Compound; Symmetry; Case; Method; Remark; Result
tetragonal Y-Co-Ni compound Y3Co2Ni(110) surface; No. 123; slab thickness = 4.7 Å; DFT-r2SCAN; -; "spin polarisation in the vicinity of the Fermi level 3.00 %; maximum site-projected spin moment 1.470 μ_B"
orthorhombic Ta2WVS8 (tantalum tungsten vanadium sulfide); No. 25; -; SOGGA; doubtful; spin polarisation in the vicinity of the Fermi level -5.80 %